Simulation summary

| Crystal | Symmetry | Functional | N_3d(EF) of Ti in states/(eV·Ti atom) | N_3d(EF) of V in states/(eV·V atom) | N_5d(EF) of W in states/(eV·W atom) |
|---|---|---|---|---|---|
| Ti2V3W2 | R-3m | r²SCAN | 1.00 | 0.85 | 0.41 |